WS2, sheet, on the lattice of WSe2
functional: HSE06@PBE
E<sub>vac</sub> − E<sub>VBM</sub>: 5.6 eV

MgCl<sub>2</sub> (magnesium chloride), freestanding sheet
functional: HSE06@PBE
E<sub>vac</sub> − E<sub>VBM</sub>: 9.2 eV

ordered Hf<sub>0.5</sub>Zr<sub>0.25</sub>Ti<sub>0.25</sub>NBr, freestanding sheet, biaxially strained in plane by +1.5%
functional: LDA
remark: doubtful
E<sub>vac</sub> − E<sub>VBM</sub>: 6.6 eV

WSeTe, sheet
functional: PBEsol
E<sub>vac</sub> − E<sub>VBM</sub>: 4.9 eV

Bi<sub>2</sub>Se<sub>3</sub> (bismuth selenide), freestanding sheet, biaxially strained in plane by +1.6%
functional: PBEsol
E<sub>vac</sub> − E<sub>VBM</sub>: 5.7 eV

I<sub>2</sub>SSb<sub>2</sub>Se, freestanding sheet, biaxially strained in plane by -3%
functional: PBE+D3
E<sub>vac</sub> − E<sub>VBM</sub>: 6.0 eV

SnMgO<sub>2</sub> (tin magnesium oxide), freestanding sheet, biaxially strained in plane by -2%
functional: PBEsol
E<sub>vac</sub> − E<sub>VBM</sub>: 5.2 eV

Ge3S2Se4, sheet, on the lattice of Sn3S2Se4
functional: r2SCAN
remark: doubtful
E<sub>vac</sub> − E<sub>VBM</sub>: 6.8 eV

MoO<sub>2</sub> (molybdenum oxide), freestanding sheet, biaxially strained in plane by +1%
functional: HSE06
E<sub>vac</sub> − E<sub>VBM</sub>: 7.2 eV

Bi<sub>2</sub>S<sub>3</sub> (bismuth sulfide), freestanding sheet
functional: PBE
E<sub>vac</sub> − E<sub>VBM</sub>: 6.5 eV

Tl<sub>4</sub>O<sub>3</sub> (thallium oxide), freestanding sheet, biaxially strained in plane by -1%
functional: PBEsol
E<sub>vac</sub> − E<sub>VBM</sub>: 4.5 eV

Ca2ZnCl6, sheet
functional: PBEsol
E<sub>vac</sub> − E<sub>VBM</sub>: 7.9 eV

BrGe<sub>2</sub>P, freestanding sheet, biaxially strained in plane by +2%
functional: LDA
E<sub>vac</sub> − E<sub>VBM</sub>: 5.8 eV

GaP (gallium phosphide), freestanding sheet
functional: LDA
E<sub>vac</sub> − E<sub>VBM</sub>: 5.5 eV

ordered W<sub>0.5</sub>Mo<sub>0.5</sub>S<sub>2</sub>, freestanding sheet, uniaxial strain of +1% in the sheet plane, transverse to the shortest primitive vector
functional: PBEsol
E<sub>vac</sub> − E<sub>VBM</sub>: 5.8 eV

CrFeBr<sub>6</sub> (chromium iron bromide), freestanding sheet, biaxially strained in plane by +0.8%
functional: PBE
remark: not the ground state
E<sub>vac</sub> − E<sub>VBM</sub>: 6.6 eV